{"formula": "orthorhombic AuPt", "sg": "#65", "xc": "DFT (r2SCAN)", "real relative permittivity (n² − k²) at 633 nm": -14, "absorptive part ε2 of the complex permittivity for 633 nm light": 17}
{"formula": "tetragonal Ru3Nb", "sg": "#139", "xc": "DFT (r2SCAN)", "real relative permittivity (n² − k²) at 633 nm": -11, "absorptive part ε2 of the complex permittivity for 633 nm light": 35}
{"formula": "monoclinic Ru2Y3Si4", "sg": "#12", "xc": "DFT (r2SCAN)", "real relative permittivity (n² − k²) at 633 nm": 2.8, "absorptive part ε2 of the complex permittivity for 633 nm light": 14}
{"formula": "orthorhombic In6Cu6La", "sg": "#71", "xc": "DFT (r2SCAN)", "real relative permittivity (n² − k²) at 633 nm": -9.7, "absorptive part ε2 of the complex permittivity for 633 nm light": 32}
{"formula": "rhombohedral Ni8MgSc3", "sg": "#160", "xc": "DFT (r2SCAN)", "real relative permittivity (n² − k²) at 633 nm": -11, "absorptive part ε2 of the complex permittivity for 633 nm light": 18}
{"formula": "θ-Al2Cu", "sg": "#140", "xc": "DFT (r2SCAN)", "real relative permittivity (n² − k²) at 633 nm": -6.8, "absorptive part ε2 of the complex permittivity for 633 nm light": 30}
{"formula": "tetragonal IrRuNb2", "sg": "#123", "xc": "DFT (r2SCAN)", "real relative permittivity (n² − k²) at 633 nm": 16, "absorptive part ε2 of the complex permittivity for 633 nm light": 35}
{"formula": "NiGaAl", "sg": "Pnma", "xc": "DFT (r2SCAN)", "real relative permittivity (n² − k²) at 633 nm": -2.7, "absorptive part ε2 of the complex permittivity for 633 nm light": 13}
{"formula": "LaInSn2", "sg": "P4/mmm", "xc": "DFT (r2SCAN)", "real relative permittivity (n² − k²) at 633 nm": -15, "absorptive part ε2 of the complex permittivity for 633 nm light": 17}
{"formula": "tetragonal Sn3RhCa", "sg": "#107", "xc": "DFT (r2SCAN)", "real relative permittivity (n² − k²) at 633 nm": -0.63, "absorptive part ε2 of the complex permittivity for 633 nm light": 18}
{"formula": "tetragonal RhNiYGe2", "sg": "#129", "xc": "DFT (r2SCAN)", "real relative permittivity (n² − k²) at 633 nm": -1.3, "absorptive part ε2 of the complex permittivity for 633 nm light": 15}
{"formula": "orthorhombic Pt5PdHf2", "sg": "#55", "xc": "DFT (r2SCAN)", "real relative permittivity (n² − k²) at 633 nm": 25, "absorptive part ε2 of the complex permittivity for 633 nm light": 40}
{"formula": "tetragonal Ni9VGe2", "sg": "#123", "xc": "DFT (r2SCAN)", "real relative permittivity (n² − k²) at 633 nm": -11, "absorptive part ε2 of the complex permittivity for 633 nm light": 31}
{"formula": "Pd2AgAu", "sg": "I4/mmm", "xc": "DFT (r2SCAN)", "real relative permittivity (n² − k²) at 633 nm": -6.2, "absorptive part ε2 of the complex permittivity for 633 nm light": 16}
{"formula": "hexagonal Sc4C2SbS", "sg": "#187", "xc": "DFT (r2SCAN)", "real relative permittivity (n² − k²) at 633 nm": 6.6, "absorptive part ε2 of the complex permittivity for 633 nm light": 9.9}
{"formula": "orthorhombic PdNi", "sg": "#51", "xc": "DFT (r2SCAN)", "real relative permittivity (n² − k²) at 633 nm": -11, "absorptive part ε2 of the complex permittivity for 633 nm light": 20}
{"formula": "tetragonal BiNbTi2", "sg": "#123", "xc": "DFT (r2SCAN)", "real relative permittivity (n² − k²) at 633 nm": 6.2, "absorptive part ε2 of the complex permittivity for 633 nm light": 25}
{"formula": "Ca2Rh3IrSi4", "sg": "P-4m2", "xc": "DFT (r2SCAN)", "real relative permittivity (n² − k²) at 633 nm": -6.3, "absorptive part ε2 of the complex permittivity for 633 nm light": 14}
{"formula": "hexagonal InLu2", "sg": "#194", "xc": "DFT (r2SCAN)", "real relative permittivity (n² − k²) at 633 nm": -7.7, "absorptive part ε2 of the complex permittivity for 633 nm light": 16}
{"formula": "tetragonal ZnMoHf2", "sg": "#123", "xc": "DFT (r2SCAN)", "real relative permittivity (n² − k²) at 633 nm": 5.9, "absorptive part ε2 of the complex permittivity for 633 nm light": 15}
{"formula": "orthorhombic Sn3CaSr", "sg": "#63", "xc": "DFT (r2SCAN)", "real relative permittivity (n² − k²) at 633 nm": -1.5, "absorptive part ε2 of the complex permittivity for 633 nm light": 14}
{"formula": "rhombohedral Sn4SbP2", "sg": "#166", "xc": "r²SCAN+rVV10", "real relative permittivity (n² − k²) at 633 nm": -24, "absorptive part ε2 of the complex permittivity for 633 nm light": 39}
{"formula": "cubic ordered Ba0.25Sr0.75Ag", "sg": "#229", "xc": "DFT (r2SCAN)", "real relative permittivity (n² − k²) at 633 nm": 2.0, "absorptive part ε2 of the complex permittivity for 633 nm light": 7.6}
{"formula": "cubic Zn2Mo3N", "sg": "#213", "xc": "DFT (r2SCAN)", "real relative permittivity (n² − k²) at 633 nm": 2.2, "absorptive part ε2 of the complex permittivity for 633 nm light": 23}